{"formula": "Si8 Ti3 V1", "sg": "C222, No. 21", "xc": "optB86b-vdW", "volume [Å³ per atom]": 13.7}